Simulation summary

[DFT-r2SCAN] NiLuZn in P-62m: mean density of states in a window of roughly ±0.2 eV centred on EF = 0.754 states/eV per atom, Hill-averaged shear modulus GH = 25.99 GPa, Young's modulus E in the Hill approximation = 71.96 GPa, elastic modulus C11 = 127.2 GPa, elastic modulus C12 = 98.18 GPa, elastic modulus C13 = 90.99 GPa
[DFT-r2SCAN] ZnSiAs2 in R3m, +2% biaxial strain in the (11-20) plane, other dimensions held: mean density of states in a window of roughly ±0.2 eV centred on EF = 0.104 states/eV per atom, E_strained − E_unstrained = 8.257 meV per atom, avg. in-plane stress (+ = tension) = 2.909 GPa
[DFT (LDA)] Zr2Ag3 in P4/nmm: mean density of states in a window of roughly ±0.2 eV centred on EF = 0.643 states/eV per atom
[DFT-HSE06] ZrNi4Ag in F-43m, +1.2% biaxial strain in the (001) plane: mean density of states in a window of roughly ±0.2 eV centred on EF = 0.396 states/eV per atom
[SCAN] ordered NbGe0.25Sn0.75 in P-43m: mean density of states in a window of roughly ±0.2 eV centred on EF = 1.179 states/eV per atom
[DFT-r2SCAN] ScAuAg in I4mm, +1% uniaxial strain along [110]: mean density of states in a window of roughly ±0.2 eV centred on EF = 0.353 states/eV per atom, average Fermi velocity = 5.726 10⁵ m/s, E_strained − E_unstrained = 0.958 meV per atom, uniaxial stress (tension positive) = 1.758 GPa
[PBEsol+SOC] IrB in P63/mmc: mean density of states in a window of roughly ±0.2 eV centred on EF = 0.144 states/eV per atom
[WC] Mn2GaB6 in R-3m, on the lattice of Al2GaB6: mean density of states in a window of roughly ±0.2 eV centred on EF = 0.417 states/eV per atom, spin polarization near EF = 62.32 %, highest spin magnetic moment among all atomic sites = 2.622 μB